| crystal | symmetry | case | theory | remark | CBM effective mass [mₑ] | observed |
|---|---|---|---|---|---|---|
| Ge3N4 | P31c | -1% biaxial strain in the (10-10) plane | r2SCAN meta-GGA | - | 0.26 | - |
| cubic Y₃SiN₄Br | P-43m | shear strain of +4.5% between the [110] and [001] directions | DFT (PBE) | doubtful | 1.17 | - |
| orthorhombic ordered GaP₀.₂₅As₀.₇₅ | Amm2 | +3% (001) biaxial strain, out-of-plane dimension fixed | r2SCAN+rVV10 | - | 0.05 | GaP0.25As0.75 (alloy, F-43m): electron mass = 0.15 m_e (5.7e+18 carriers per cm³, 300 K, n-type, reflectivity and Faraday rotation) |
| trigonal ordered Sn₀.₂₅Ge₀.₂₅Si₀.₅O₂ | P3 | at 2 gigapascals | DFT (PBEsol) | - | 0.55 | - |
| cubic SnO₂ (tin dioxide) | Fd-3m | - | r2SCAN meta-GGA | - | 0.28 | SnO2 (P42/mnm): electron mass = 0.3 m_e (density-of-states) |
| Ba3ZrTi2O9 | Pmm2 | - | DFT (PBE) | - | 0.70 | - |
| rhombohedral InGaZnO₄ (IGZO) | R3m | +2% (0001) biaxial strain, out-of-plane dimension fixed | DFT (PBE) | - | 0.16 | unstrained InGaZnO4 (amorphous): electron mass = 0.34 m_e |
| tetragonal PbSc₂HfO₆ | P4/mmm | - | DFT (PBEsol) | - | 0.37 | - |
| Hf2S3Se | P3m1 | - | mBJ | - | 0.67 | - |
| SnSi2O6 | C222 | - | DFT (PBEsol) | - | 0.65 | - |
| sphalerite (zinc sulfide) | - | -0.8% strain applied along the [001] axis | DFT (PBE) | - | 0.17 | unstrained ZnS (cubic, F-43m): electron mass = 0.34 m_e |
| tetragonal ordered In₀.₂Ga₀.₈N | I-4m2 | - | r2SCAN meta-GGA | - | 0.14 | - |
| hexagonal boron nitride | - | at 4.5 gigapascals | rev-vdW-DF2 | - | 0.41 | - |
| trigonal YLiOTe | P3m1 | - | DFT (PBE) | - | 0.90 | - |
| 1T-SnSSe | - | +1.2% strain applied along the [11-20] axis | PBE+D3 | - | 0.36 | - |
| WMo3Te8 | P-6m2 | +3% uniaxial strain along [0001] | rev-vdW-DF2 | - | 0.51 | - |
| trigonal CaGaGeH | P3m1 | - | DFT (PBE) | - | 0.21 | - |
| monoclinic Al₂Ga₂SiO₈ | C2/m | [100] axis strained by +1.6%, remaining dimensions unchanged | DFT (PBEsol) | - | 0.37 | - |
| KAl4O6I | P6/mmm | - | DFT (PBEsol) | - | 0.34 | - |
| hexagonal MgZn₂Te₃ | P6₃mc | - | r2SCAN meta-GGA | - | 0.14 | - |
| trigonal YGa₄BN₆ | P3m1 | - | DFT-LDA | - | 0.23 | - |
| orthorhombic Ca₂SnO₄ (calcium orthostannate) | Pbam | - | SCAN | - | 0.38 | - |
| monoclinic ordered Mg₀.₅Zn₀.₅SiN₂ | Pc | at 5 gigapascals | r2SCAN+rVV10 | - | 0.36 | - |
| rhombohedral ordered Mg₀.₅Zn₀.₅O | R-3m | -1% (0001) biaxial strain | DFT (PBE) | - | 0.27 | - |